{"formula": "CH3C(C)C(C)CH* → CH2C(C)C(C)CH* + H* on Ru(10-11)", "xc": "RPBE//rev-vdW-DF2", "remark": "not checked against measurements", "reaction energy (each species adsorbed separately) [eV]": -0.04}
{"formula": "CH2CHO* → CH2CO* + H* on Mo(110)", "xc": "optB88-vdW//rev-vdW-DF2", "remark": "not checked against measurements", "reaction energy (each species adsorbed separately) [eV]": -0.28}